Computed values

Ti3Si in No. 139, on the lattice of Ti3Ge | HSE06 hybrid DFT | lowest optical phonon frequency at Γ (imaginary shown as negative): 189.4 cm-1
Cs2RbTlPd2S4 in Cm | MACE-MPA-0 (machine-learned potential) | volume: 29.5 Å3/atom
CaIn2O4 in Cmcm | MACE-MPA-0 (machine-learned potential) | formation enthalpy: -2.13 eV/atom
Ba2Hg in I4/mmm | HSE06 hybrid DFT | lowest optical phonon frequency at Γ (imaginary shown as negative): 54.03 cm-1
MgLa2Y in P4mm | MACE-MPA-0 (machine-learned potential) | lowest optical phonon frequency at Γ (imaginary shown as negative): 61.29 cm-1
HgInPSe in No. 160 | r2SCAN meta-GGA (remark: doubtful: the gap is so narrow that the bands may be inverted) | mh* (harmonic average over directions): 0.077 m_e
HfZr2Co3Zn3In3 in No. 44 | DFT (PBEsol) | GH: 42.82 GPa | polycrystalline Young's modulus (Hill): 116.6 GPa | frequency of the highest optical mode at Γ in the computed cell: 230.4 cm-1 | enthalpy of mixing ΔH_mix from the F-43m end members ZrCoZnIn and HfCoZnIn: -0.449 meV atom⁻¹ | ν_VRH: 0.361 | longitudinal sound velocity vl (polycrystalline): 4.560 km/s
VCuNi in P-6m2 | HSE06 hybrid DFT (remark: without LO-TO splitting) | highest Γ-point phonon frequency: 263 cm-1
TaNb2C2 in No. 166 | vdW-DF-cx | volume: 12.7 Å3/atom
Li3PTeSe3 in No. 8, +1.5% biaxial strain in the (100) plane, other dimensions held | r2SCAN meta-GGA | elastic strain energy: 2.130 meV atom⁻¹ | mean in-plane stress σ∥ (positive = tensile): 0.894 GPa
R-Nb2O5 in C2/m, -3% uniaxial strain along [001], other dimensions held | r2SCAN meta-GGA | mean nearest-neighbour distance: 1.861 Å | minimum first-shell coordination distance d_min of Nb: 1.793 Å | distance from Nb to its farthest first-shell neighbor: 2.198 Å
Hf2TaNbC4 in No. 10, on the lattice of Ti2TaNbC4 | DFT (PBEsol) | room-temperature resistivity: 11.0 μΩ·cm